First-principles data

Q: What does PBE+U give for orthorhombic manganese thallium oxide Mn2TlO4 (space group Pnma)?
A: The maximum local spin moment is 3.890 μB.